First-principles data

CrAgCs2S4 [Fddd] | r²SCAN+rVV10 | mean net atomic charge of Cs from Bader analysis: 0.83 e | mean net atomic charge of Ag from Bader analysis: 0.35 e | mean net atomic charge of Cr from Bader analysis: 1.35 e | mean net atomic charge of S from Bader analysis: -0.84 e
Ca6Si6O17(OH)2 [P-1] | r2SCAN | mean net atomic charge of Ca from Bader analysis: 1.64 e | mean net atomic charge of H from Bader analysis: 0.58 e | mean net atomic charge of Si from Bader analysis: 3.33 e | mean net atomic charge of O from Bader analysis: -1.63 e
Sr2MgB2O6 [C2/m] | r2SCAN | mean net atomic charge of Sr from Bader analysis: 1.63 e | mean net atomic charge of Mg from Bader analysis: 1.77 e | mean net atomic charge of B from Bader analysis: 2.39 e | mean net atomic charge of O from Bader analysis: -1.64 e
Y3Rh9Si2Bi3 [P-62m] | r2SCAN | mean net atomic charge of Y from Bader analysis: 1.75 e | mean net atomic charge of Rh from Bader analysis: -0.80 e | mean net atomic charge of Si from Bader analysis: 0.57 e | mean net atomic charge of Bi from Bader analysis: 0.27 e